aluminum monoselenide (space group C2/m), 2D form, number of layers: 1 by r2SCAN+D4 => cleavage energy 0.18 J/m²
In2GaSe4 (space group P3m1), sheet, 1 layer by optB88-vdW => cleavage energy 0.29 J/m²
Ta2PdS6 (space group C2/m), sheet, 2 layers by PBE+D3(BJ) => cleavage energy 0.55 J/m²
alpha-HgI2 (space group P42/nmc), sheet, 5 layers by MACE-MPA-0+D3(BJ) (machine-learned potential) => cleavage energy 0.20 J/m²
Bi2Sb2SeTe5 (space group Cm), sheet, 1 layer by PBE+D3(BJ) => cleavage energy 0.44 J/m²
ordered GaTe0.5Se0.5 (space group R3m), 2D form, number of layers: 1 by PET-MAD-S 1.6+D3(BJ) (machine-learned potential) => cleavage energy 0.29 J/m²
MoSeTe (space group P-3m1), sheet, 2 layers by PET-MAD-S 1.6+D3(BJ) (machine-learned potential) => cleavage energy 0.47 J/m²
ordered GaSe0.5S0.5 (space group P-3m1), 2D form, 4 ML by PBE+D3(BJ) => cleavage energy 0.29 J/m²
W3NbSe2Te6 (space group Pm), 2D form, number of layers: 1 by PBE+D3(BJ) => cleavage energy 0.61 J/m²
4H-tin disulfide (space group P6_3mc), 2D form, number of layers: 1 by PBE+D3(BJ) => cleavage energy 0.32 J/m²
SbGaSe2Te (space group R3m), 2D form, 3 ML by SevenNet-0 (machine-learned potential) (remark: doubtful: it includes the strain energy of another functional's geometry) => cleavage energy -0.17 J/m²
GST124 (space group R3m), 2D form, 2 ML by rev-vdW-DF2 => cleavage energy 0.39 J/m²
2H-tantalum disulfide (space group P6_3/mmc), 2D form, number of layers: 1 by PBE+D3(BJ) => cleavage energy 0.53 J/m²
antimony tribromide (space group R-3), 2D form, number of layers: 1 by PBE+D3(BJ) => cleavage energy 0.18 J/m²
brucite (H2MgO2), 2D form, 2 ML by r2SCAN+rVV10 => cleavage energy 0.59 J/m²
1T-hafnium disulfide (space group P-3m1), 2D form, 3 ML by PET-OMAD-S+D3(BJ) (machine-learned potential) => cleavage energy 0.69 J/m²
α-silver(II) fluoride (space group Pbca), 2D form, 2 ML by PBE+D3 => cleavage energy 0.71 J/m²
SnSb2Te4 (space group R-3m), 2D form, number of layers: 1 by DFT (LDA) => cleavage energy 0.31 J/m²
manganese disulfide (space group P-1), 2D form, number of layers: 1 by PET-OMat-S+D3(BJ) (machine-learned potential) => cleavage energy 0.47 J/m²
paraguanajuatite (bismuth selenide), 2D form, number of layers: 1 by PBE+D3(BJ) => cleavage energy 0.41 J/m²
ordered Ge0.5Si0.5CrTe3 (space group R3), 2D form, 3 ML by PBE+D3(BJ) => cleavage energy 0.45 J/m²
Li2Mo6P3Cl3 (space group Pm), 2D form, 2 ML by PET-MAD-S 1.6+D3(BJ) (machine-learned potential) => cleavage energy 0.44 J/m²
InGaSe2 (space group Cm), sheet, 1 layer by PBE+D3(BJ) => cleavage energy 0.30 J/m²
ScHO2 (space group Cmc2_1), 2D form, 2 ML by rev-vdW-DF2 => cleavage energy 0.80 J/m²